- monoclinic HfO2(010) between TiN(001) electrodes with 7.5 more O per nm², O atom (bonded to 3 Hf at 2.06 to 2.17 Å; 2.7 Å from the defect's centre; 4.7 Å into the monoclinic HfO2(010) from the electrode's outer plane) at Ti on Hf's site (2.9 Å into the monoclinic HfO2(010) from the electrode's outer plane) in a stack: LAK ΔSCF on r2SCAN geometries (remark: atoms' shifts narrowly missed their lab check; one small model of the interface; the shift's zero is unsure by a few tenths of an eV) BE(O 1s) − mean BE(O 1s in defect-free monoclinic HfO2(010), 3–5.5 Å from the metal) -0.39 eV
- amorphous InGaZnO4 cooled from the melt at 3 K/ps, O atom (neighbours Zn at 1.86 Å (which has 4 O), Ga at 1.88 Å (4 O), Ga at 2.00 Å (5 O); 3.58 Å from the defect) at an O vacancy with one H 2.3 Å away (charge -1; as H on metal; the missing O was bonded to 2 In and 1 Ga; the metals nearest to the vacant site are Ga at 1.4 Å, In at 1.8 Å, In at 2.2 Å, Ga at 3.3 Å and Zn at 3.5 Å): r2SCAN ΔSCF (remark: not checked against measurements; a learned potential made the glass; metals trap two of the electrons, and in HSE06 such forms are almost never as stable as charge +1; without the cell's charged background, about 0.2 eV higher per unit of positive charge) O 1s core-level binding energy shift relative to the O average in the defect-free film -0.46 eV
- C-type yttrium oxide, Bi_Y, charge -2, on the Y site with 6 O at 2.25 to 2.33 Å, atom: O with 3 Y at 2.13 to 2.23 Å, 3.4 Å from the defect: HSE06 ΔSCF on r2SCAN geometries (remark: such values missed their lab check) O 1s core-level binding energy shift from the defect-free crystal -1.35 eV
- amorphous In-Ga-Zn-O (In:Ga:Zn = 5:1:6), O atom (neighbours Ga at 1.82 Å (which has 4 O), In at 2.07 Å (5 O), In at 2.13 Å (5 O); 3.49 Å from the defect) at an O vacancy holding one H (charge +1; as H on metal; the missing O was bonded to 2 In and 2 Zn; nearest metals Zn at 1.7 Å, In at 2.0 Å, In at 2.6 Å, Zn at 2.8 Å and Zn at 3.0 Å): LAK ΔSCF on r2SCAN geometries (remark: not checked against measurements; a learned potential made the glass; without the cell's charged background, about 0.2 eV higher per unit of positive charge) O 1s core-level binding energy shift relative to the O average in the defect-free film 0.37 eV
- amorphous oxide of In and Ga in the atomic ratio 1:5, O atom (neighbours Ga at 1.95 Å (which has 4 O), Ga at 1.98 Å (5 O), Ga at 2.01 Å (5 O), Ga at 2.27 Å (5 O); 3.87 Å from the defect) at an O vacancy (charge +2; the missing O was bonded to 1 In and 2 Ga; nearest metals Ga at 2.4 Å, Ga at 2.6 Å, In at 2.6 Å, In at 3.0 Å and Ga at 3.1 Å): LAK ΔSCF on r2SCAN geometries (remark: not checked against measurements; a learned potential made the glass; includes a lasting rearrangement of the glass; without the cell's charged background, about 0.2 eV higher per unit of positive charge) O 1s core-level binding energy shift relative to the O average in the defect-free film -0.07 eV
- amorphous Al2O3 film on amorphous SiO2, O atom (bonded to 3 Al at 1.80 to 1.81 Å; 2.7 Å from the defect's centre; 0.5 Å into the amorphous Al2O3 from the interface) at interstitial H (charge -1; 1.4 Å into the amorphous SiO2 from the interface) in a stack: PBEsol ΔSCF on HSE06 geometries (remark: atoms' shifts narrowly missed their lab check; one small model of the interface) ΔBE (O 1s, same atom, with defect minus without) -0.98 eV, initial-state component of the O 1s CLS vs. the same atom in the defect-free cell -0.87 eV, O 1s ΔBE, final-state part (with defect minus without, same atom) -0.11 eV
- amorphous HfO2 capacitor with Ti3AlC(001) electrodes, O atom (bonded to 1 Ti at 2.00 Å and 2 Hf at 2.00 to 2.04 Å; 4.1 Å from the defect's centre; 2.0 Å into the amorphous HfO2 from the electrode's outer plane) at a C vacancy (2.0 Å into the electrode from the electrode's outer plane) in a stack: r2SCAN ΔSCF (remark: atoms' shifts narrowly missed their lab check; one small model of the interface; the stack's own moments are left out; the shift's zero is unsure by a few tenths of an eV) E_B(O 1s) − ⟨E_B⟩(O 1s in defect-free amorphous HfO2, 3–5.5 Å from the metal) -0.59 eV
- amorphous oxide of In and Ga in the atomic ratio 1:2, O atom (of a hydroxyl; neighbours Ga at 1.87 Å (which has 4 O), Ga at 2.00 Å (5 O); H at 0.982 Å; 0.98 Å from the defect) at interstitial H (charge -1; as a hydroxyl; nearest metals Ga at 2.3 Å, Ga at 2.4 Å, Ga at 2.6 Å, Ga at 3.0 Å and In at 3.3 Å): LAK ΔSCF on r2SCAN geometries (remark: a learned potential made the glass; metals trap two of the electrons, and in HSE06 such forms are almost never as stable as charge +1; without the cell's charged background, about 0.2 eV higher per unit of positive charge) O 1s core-level binding energy shift relative to the O average in the defect-free film 1.43 eV
- amorphous Hf0.5Zr0.5O2 film on amorphous SiO2, O atom (bonded to 1 H at 0.97 Å, 1 Si at 1.70 Å and 1 Hf at 2.21 Å; bonded to the added H; 0.9 Å into the amorphous SiO2 from the interface) at interstitial H (charge +1; 1.7 Å into the amorphous SiO2 from the interface) in a stack: PBEsol ΔSCF on HSE06 geometries (remark: atoms' shifts narrowly missed their lab check; one small model of the interface; includes this model's interface dipole) E_B − ⟨E_B⟩ for O 1s (average taken inside the amorphous Hf0.5Zr0.5O2 without the defect) 3.38 eV, ΔE_init(O 1s) relative to the mean binding energy inside defect-free a-Hf0.5Zr0.5O2 1.85 eV, final-state contribution to the O 1s core-level shift relative to the mean line inside defect-free amorphous Hf0.5Zr0.5O2 1.53 eV
- amorphous In-Ga-Zn oxide (In:Ga:Zn = 4:1:1), O atom (of those within 4 Å) whose 1s level changes most at interstitial H (charge -1): LAK ΔSCF on r2SCAN geometries (remark: not checked against measurements; a learned potential made the glass; without the cell's charged background, about 0.2 eV higher per unit of positive charge; some sites aren't minima in HSE06; some sites include a lasting rearrangement of the glass; most sites probably have a lower form) O 1s core-level shift (CLS) averaged over 28 sites and referenced to the mean O binding energy in the defect-free film -0.31 eV, XPS binding-energy shift of O 1s from the oxygen average in the defect-free film (lowest value among 28 sites) -1.07 eV, maximum ΔE_B(O 1s) over 28 sites, referenced to the mean for O in the defect-free film 0.74 eV, chemical shift of the O 1s binding energy with respect to its average in the defect-free film, averaged over the 3 O atoms bound to 2 In and 1 Ga -0.08 eV, average O 1s chemical shift for oxygen bonded to 2 In, 1 Ga and 1 Zn (3 sites, relative to the mean oxygen binding energy in the defect-free film) -0.28 eV, chemical shift of the O 1s binding energy with respect to its average in the defect-free film, averaged over the 4 O atoms bound to 2 In and 1 Zn -0.75 eV
- amorphous In-Zn oxide (In:Zn = 1:2), O atom (neighbours Zn at 1.92 Å (which has 3 O), Zn at 1.93 Å (4 O), Zn at 1.97 Å (4 O), Zn at 2.13 Å (5 O); 3.31 Å from the defect) at an O vacancy (charge +2; the missing O was bonded to 1 In and 3 Zn; nearest metals Zn at 2.3 Å, In at 2.4 Å, Zn at 2.8 Å, Zn at 2.9 Å and Zn at 3.0 Å): LAK ΔSCF on r2SCAN geometries (remark: not checked against measurements; a learned potential made the glass; without the cell's charged background, about 0.2 eV higher per unit of positive charge) O 1s core-level binding energy shift relative to the O average in the defect-free film 0.49 eV
- magnesium oxide (MgO), Li_Mg-V_O complex, charge -1, atom: O with 5 Mg at 2.04 to 2.08 Å and 1 Li at 2.17 Å, 2.2 Å from the defect: r2SCAN ΔSCF (remark: such values missed their lab check) O 1s core-level binding energy shift from the defect-free crystal -0.84 eV, O 1s initial-state CLS vs. defect-free bulk -0.74 eV, final-state contribution to the O 1s core-level shift relative to the perfect crystal -0.10 eV
- clean (010) surface of β-Ga2O3, O atom (bonded to H and C, and to Ga of the surface; donating an H bond to O) of intact adsorbed iPrOH, coverage 0.73 per nm²: PBEsol ΔSCF on r2SCAN+rVV10 geometries (remark: not checked against measurements; the surface is metastable, as it has a lower form) core-level O 1s binding-energy shift relative to O bonded to H and C in gaseous iPrOH 0.08 eV
- tetragonal strontium titanate (I4/mcm, #140), Mg_Ti-V_O complex, charge 0, on the O site with 2 Ti at 1.96 Å and 4 Sr at 2.76 Å, atom: O with 1 Ti at 1.86 Å, 1 Mg at 1.99 Å and 4 Sr at 2.67 to 2.89 Å, 2.0 Å from the defect: HSE06 ΔSCF on r2SCAN geometries (remark: such values missed their lab check) O 1s BE shift referenced to the same crystallographic site in the pristine host -0.14 eV, O 1s XPS chemical shift vs. the mean of all oxygen sites in the defect-free crystal -0.15 eV
- amorphous HfO2 on amorphous In3GaZn2O8, O atom (bonded to 1 H at 0.97 Å and 2 Hf at 2.18 to 2.25 Å; bonded to the added H; 1.1 Å into the amorphous HfO2 from the interface) at an O vacancy with added 2 H (charge +4; 0.3 Å into the amorphous In3GaZn2O8 from the interface) in a stack: r2SCAN ΔSCF on HSE06 geometries (remark: atoms' shifts narrowly missed their lab check; one small model of the interface; includes a wider rearrangement of the stack; the passivant doesn't stay bonded at the defect) ΔBE (O 1s, same atom, with defect minus without) 2.70 eV
- monoclinic HfO2(010) between W(110) electrodes, O atom (bonded to 3 Hf at 2.07 to 2.16 Å; 4.0 Å from the defect's centre; 4.4 Å into the monoclinic HfO2(010) from the electrode's outer plane) at C on O's site (1.4 Å outside the electrode's outer plane) in a stack: r2SCAN ΔSCF (remark: atoms' shifts narrowly missed their lab check; one small model of the interface; atoms move off their sites; the shift's zero is unsure by a few tenths of an eV) BE(O 1s) − mean BE(O 1s in defect-free monoclinic HfO2(010), 3–5.5 Å from the metal) -0.10 eV